DFT results

With r2SCAN+rVV10, we obtain for the band of the N-C stretch of CH2 bonded to C and N (mixed with the N-C stretch of CH3 bonded to N; skeletal bend at Hf bonded to three N and Si; the higher in wavenumber of 2 such; 3 modes per cell) at the reacting site after the step Si-H* + Hf(NEtMe)4 → Si-Hf(NEtMe)3* + HNEtMe on Si(100)-(2×1), with one H on each dimer atom (1.2 nm² cell) (remark: not checked against measurements; this method's intensities are noisy on Si and Ge, and weak ones by twofold or more; the product may have lower forms) an IR intensity per cell with the field normal to the surface of 21 km/mol.